crystal; case; method; remark; molecular adsorption energy (negative if bound) [eV]
amorphous SiO2 film surface with an areal OH density of 4.1/nm²; "MoCl5 adsorbed on a full inhibitor layer of methanesulfonic acid (bound by MeSO3H + OH* → CH3SO3* + H2O; 3.4 per nm²), slab cell with a surface area of 1.45 nm²"; r²SCAN+rVV10; "not checked against measurements; one patch of a glass that a learned potential made; the slab has a lower form"; -0.78
clean (0001) facet of Ru; "HfCl4 adsorbed on a full inhibitor layer of trichloro(propyl)silane (bound by Si(nPr)Cl3 → SiC3H7Cl* + 2 Cl*; 1.3 per nm²), slab cell with a surface area of 1.57 nm²"; optB88-vdW//r²SCAN+rVV10; "not checked against measurements; the inhibitors move aside, over an unknown barrier"; -2.05
amorphous Si3N4 with surface densities of 4.3 NH2 and 4.3 NH per nm²; "bis(ethylcyclopentadienyl)ruthenium adsorbed on a full inhibitor layer of trichloro(propyl)silane (bound by Si(nPr)Cl3 + H* → SiC3H7Cl2* + HCl; 2.6 per nm²), slab cell with a surface area of 1.16 nm²"; optB88-vdW//r²SCAN+rVV10; "not checked against measurements; one patch of a glass that a learned potential made; the slab has a lower form"; -1.18
clean (110) facet of W; "bis(ethylbenzene)molybdenum adsorbed on a full inhibitor layer of bis(dimethylamino)dimethylsilane (bound by SiMe2(NMe2)2 → SiC4H12N* + C2H6N*; 1.3 per nm²), slab cell with a surface area of 1.48 nm²"; r²SCAN+rVV10; "not checked against measurements; a structure isn't fully relaxed"; -0.82